At the HSE06+D3 level, a sheet of CaIMgSb (R-3m) (1-layer) shows an IP of 5.58 eV.
According to r2SCAN, a sheet of Ge4Se3Te (P21/m) (2 layers thick) has a conduction band minimum below the vacuum level of 3.54 eV.